crystal; symmetry; theory; mean separation ⟨d⟩ between hafnium and its 7 closest neighbors [Å]
Hf3ZrO8; P1; DFT (PBEsol); 2.142
HfZr₃O₈; P1; DFT (PBEsol); 2.142